Calculated properties

one Se atom on defective freestanding ML h-BN (single V_B) by rev-vdW-DF2 on r2SCAN+rVV10 geometries (remark: r2SCAN+rVV10 missed the one such barrier measured; partly strain, at r2SCAN+rVV10's lattice constant) -> E_TS for permeation (relative to the free atom) -2.61 eV, energy relative to an adatom on the pristine sheet (at the transition state for passing through) -1.94 eV